HSE06-D3(BJ)//r2SCAN+rVV10 predicts that the reaction In-O-H* + ZnEt2 → In-O-ZnEt* + C2H6 (next cycle's ligand exchange; following O-H* + InMe3 → O-InMe2* + CH4 and then O-InMe2* + H2O → O-InMe(OH)* + CH4 and then O-InMe(OH)* + H2O → O-In(OH)2* + CH4; the grafted In is bonded to one O and one OH of the surface) on α-cristobalite SiO2(101) with a single-silanol surface concentration of 4.9 × 10¹⁴ cm⁻² (in-plane supercell area of 1.63 nm²) (remark: r2SCAN+rVV10 missed its lab check on barriers; the starting surface has a lower form) has a barrier height ΔE‡ referenced to the adsorbed reactant state of 0.77 eV, a transition state energy ETS referenced to the non-interacting reactants of 0.01 eV and an overall Ea (max. rise from any state to a later state, incl. desorption) of 0.77 eV.